Computed values

At the rev-vdW-DF2 level, the band of the symmetric N-C stretch of CH3 bonded to N (mixed with the torsion of OH bonded to Si; Si-O stretch of OH bonded to Si; the lower in wavenumber of 2 such; one mode per cell) at the reacting site after the step O-H* + SiMe2(NMe2)2 → O-SiMe(NMe2)2* + CH4 on SiO2(101) (α-cristobalite, 4.9 single silanols/nm²) (1.6 nm² surface cell) (remark: the product may have lower forms) shows an average bond length for the stretching mode of 1.473 Å. At the rev-vdW-DF2 level, the band of the W-F stretch of F bonded to W (one mode per cell) at the reacting site after the step O-WF5* + H2O → O-WF4(OH)* + HF (earlier: WF6 binds at O-H and loses F as HF) on amorphous InGaZnO4 with 6.9 OH/nm² (1.2 nm² surface cell) (remark: one small patch, and a learned potential made the glass; the product may have lower forms) shows an average bond length for the stretching mode of 1.924 Å. According to rev-vdW-DF2, the band of the C-C stretch of CH3 bonded to C (mixed with the rock of CH3 bonded to C; the 2nd highest in wavenumber of 3 such; 2 modes per cell) at the reacting site after the step N-H* + Mo(NtBu)2(NMe2)2 → N-Mo(NtBu)2(NMe2)* + HNMe2 on β-phase Si3N4 (0001) surface with areal densities of 6.0 NH2/nm² and 6.0 NH/nm² (1.5 nm² surface cell) (remark: the product may have lower forms) has an average bond length for the stretching mode of 1.540 Å. At the rev-vdW-DF2 level, the band of the C-C stretch of CH bonded to two C and Rh (mixed with the skeletal bend at Rh bonded to two C and 9 Rh; the lower in wavenumber of 2 such; one mode per cell) at the reacting site before the step C5H5* + H* → CpH (earlier: CpH dissociates at a bond to H) on uncovered (111) face of rhodium (1.0 nm² surface cell) shows an average bond length for the stretching mode of 1.472 Å. At the GGA-PBEsol level, the band of the C-H stretch of CH bonded to two C and Ir (2 modes per cell) at the reacting site after the step Pt(MeCp)Me3 → Pt(MeCp)Me2* + Me* on uncovered (111) face of iridium (1.0 nm² surface cell) (remark: other bonds also changed, which the equation doesn't show; the product may have lower forms) shows an average bond length for the stretching mode of 1.107 Å. According to rev-vdW-DF2, the band of the W-F stretch of F bonded to Ru and W (2 modes per cell) at the reacting site after the step WF4* → WF3* + F* (earlier: WF6 dissociates at its bond to F, then the fragment gives F to the face) on uncovered (0001) face of ruthenium (1.0 nm² surface cell) (remark: the product may have lower forms) has an average bond length for the stretching mode of 1.969 Å. At the rev-vdW-DF2 level, the band of the less bonded S-H stretch of hydrogen-bonded SH2 bonded to Zn (2 modes per cell) at the reacting site before the step S-H* + MoO2Cl2 → S-MoO2Cl* + HCl on zinc-blende ZnS(110) with 1 ML of H2S (one per surface Zn), one-third dissociated into SH and H (1.2 nm² surface cell) shows an average bond length for the stretching mode of 1.378 Å. At the GGA-PBEsol level, the band of the Si-H stretch of SiH bonded to three Si (4 modes per cell) at the reacting site after the step BCl3(g) → BCl2* + Cl* (at two bonded surface atoms (bare Si and bare Si)) on (110)-oriented silicon with hydrogen surface termination outside the reaction site (1.3 nm² surface cell) (remark: the product may have lower forms) shows an average bond length for the stretching mode of 1.505 Å.